Calculated properties

- amorphous form of InGaZnO₄, Zn atom (bonded to 4 O; 3.34 Å from the defect) at an O vacancy holding one H (charge +1; as H on metal; the missing O was bonded to 2 In, 1 Ga and 1 Zn; nearest metals Ga at 2.0 Å, In at 2.3 Å, Zn at 2.3 Å, In at 2.4 Å and Zn at 3.3 Å): HSE06 on r2SCAN geometries (remark: such values missed their lab check; a learned potential made the glass) ⁶⁷Zn quadrupole coupling constant (C_Q) -24.6 MHz
- amorphous SiO₂ with 4.1×10¹⁴ OH/cm², reaction O-H* + (O)2AlMe* → (O)3Al* + CH4 (later ligand exchange; following O-H* + AlMe3 → O-AlMe2* + CH4 and then O-H* + O-AlMe2* → (O)2AlMe* + CH4; the grafted Al is bonded to two O and one OH of the surface), cell cross-section 1.45 nm² parallel to the surface: r2SCAN+rVV10 (remark: one patch of a glass that a learned potential made) ZPVE correction to the activation barrier -0.10 eV, zero-point energy correction to the reaction energy to the separated products -0.03 eV
- amorphous HfO₂ with 6.7 OH per 100 Å² of surface, reaction O-H* + Hf(NMe2)4 → O-Hf(NMe2)3* + HNMe2 (Hf(NMe2)4 = tetrakis(dimethylamido)hafnium) at a full inhibitor layer of hexanethiol (bound by HexSH + OH* → C6H13S* + H2O; 4.2 per nm²), cell footprint 1.19 nm²: r2SCAN+rVV10 (remark: not checked against measurements; a higher saddle may lie on the way; one patch of a glass that a learned potential made; the top may be a constrained point on the way into the layer) transition-state energy relative to the separated reactants 1.98 eV, shift of the transition-state energy by the inhibitor, inhibited less uninhibited surface, each at its best site 4.04 eV
- Ru in Fm-3m, tensile loading in the [100] direction, uniaxial stress state: r2SCAN transverse strain ε_[010] under an applied tensile strain of 1% -0.3 %, transverse strain ε_[010] under an applied tensile strain of 2.5% -0.8 %, transverse strain ε_[010] under an applied tensile strain of 5% -1.5 %